Calculated properties

Crystal & Symmetry & System & observed & Theory & Result \\
\hline
CaBi2Nb2O9 & Cmc21 & (110) surface & - & r2SCAN & ionization potential (IP) 6.38 eV \\
ZnGaAsS & R3m & - & - & a search for surface states (r²SCAN) & semilocal-DFT surface bandgap 1.41 eV \\
(011) Pd4GeAs3 surface & Pm & - & - & the study of adsorption in HSE06 (starting from r²SCAN's structures) & H adsorption energy (HSE06) -0.066 eV \\
Ti2TaC3 & Pnma & neutral C vacancy (V_C) & - & r2SCAN & formation energy of a vacancy of the most electronegative species 0.57 eV; vacancy-induced Δμ_tot 0.00 μ_B \\
LuRh3B2 & P6/mmm & - & - & r2SCAN & shear elastic modulus 116 GPa; modulus of elasticity in tension 297 GPa \\
Sr2CoN2 & I4/mmm & - & - & r2SCAN & atomic volume 18.6 Å³ per atom \\
Sr3Al2O6 (tristrontium aluminate) & R-3 & - & Sr3Al2O6 (Pa-3): band gap 6.3 eV & HSE06 & calculated lowest direct bandgap 4.96 eV; crystallographic density Dx 4.06 g/cm³; ΔE vs. competing phases 28 meV/atom \\
Ac2O3 (actinium(III) oxide) & P-3m1 & - & - & HSE06 & calculated E_gap 4.94 eV \\